Calculated properties

B2 SrCd, calcium on the strontium site (Ca_{Sr}), 1 in 16; optB88-vdW; DOS near EF (about ±0.4 eV): 0.730 states/eV per atom
WGeSi [I4mm, #107], (100)-oriented surface, 6.5 Å film; DFT (PBE); DOS near EF (about ±0.2 eV): 0.756 states/eV per atom
HgZnSTe [R3m, #160], neutral mercury-on-sulfur antisite (Hg_{S}), 28-atom cell; DFT (PBE) (remark: doubtful: the result may have an error that comes from the set-up or the analysis); average outward movement of the atoms coordinating the defect site: 0.496 Å
Bi3Sb3Se8S, nanosheet; SevenNet-0 (machine-learned potential); formation energy: -0.3 eV atom⁻¹
TaPtAl2 [Pmc21], (010) surface, 11.3 Å film; DFT (PBEsol); DOS near EF (about ±0.2 eV): 0.781 states/eV per atom
SnGeSSe [P21/m, #11], nanosheet, 1 layer; DFT-LDA; calculated VBM–CBM gap: 1.0 eV
In6P4SbAs [C2, #5]; PET-MAD-S 1.6 (machine-learned potential); bulk modulus: 59 GPa
HfTi2N3 [Immm, #71]; DFT (PBE); DOS near EF (about ±0.4 eV): 0.420 states/eV per atom